DFT results

Within PET-OMAD-S (machine-learned potential), Ag$_2$CuVTe$_4$ [P-42m] is found to have a lowest optical phonon at the zone centre (negative if imaginary) of 36.86 cm⁻¹, a mean lattice thermal conductivity at 300 K of 0.983 W/(m K), a lattice thermal conductivity across the c axis at 300 K of 0.868 W/(m K), a lattice thermal conductivity along the c axis at 300 K of 1.213 W/(m K) and a mean lattice thermal conductivity at 300 K with a single isotope of each element of 0.986 W/(m K).
Within r2SCAN, TiNi5 [Cmmm] (-2% uniaxial strain along [001]) is found to have a volume of 11.0 Å³/atom.
Within r2SCAN, Mg3Pt2Au [P4/mmm] (-0.75% biaxial strain in the (110) plane) is found to have a lattice constant a of 3.025 Å, a lattice constant c of 10.48 Å, a density of 11.43 g/cm³, a mean distance to the nearest neighbour of 2.726 Å, a shortest distance from Pt to its first shell of neighbours of 2.701 Å and a longest distance from Pt to its first shell of neighbours of 3.025 Å.
Within PBEsol, In$_3$GaAl$_2$P$_2$As$_4$ [P1] is found to have an energy of formation of -0.31 eV/atom.
Within HSE06, NaGaAs [C2/m] (at 1.5 GPa) is found to have a volume of 22.5 Å³/atom.
Within HSE12, Pt$_4$NbV$_3$ [I4/mmm] is found to have a density of states within about 0.2 eV of the Fermi level of 0.431 states/eV per atom.
Ti$_2$S [P6$_3$/mmc] was studied in GFN1-xTB (tight binding), where its density of states within about 0.2 eV of the Fermi level equals 2.942 states/eV per atom.
V2S [P4/nmm] was studied in rVV10, where its volume equals 14.7 Å³/atom.
Within MS0, AgGa$_3$As$_2$Se$_2$ [P-4m2] is found to have a mean electron mass of 0.04 m_e.
Within HSE06, Au$_2$Zn$_3$ [R-3m] (on the lattice of Pd2Zn3) is found to have a calculated band gap of 0.00 eV.
Within r2SCAN, MnNi$_2$CuN [P4/mmm] (remark: not the ground state) is found to have a lattice constant a of 3.738 Å, a lattice constant c of 3.862 Å, a density of 7.690 g/cm³, a mean distance to the nearest neighbour of 2.036 Å and a mean distance from Mn to its 2 nearest neighbours of 1.931 Å.
ScPO$_4$ [Cmmm] was studied in PBEsol (remark: doubtful), where its static permittivity equals 27.0.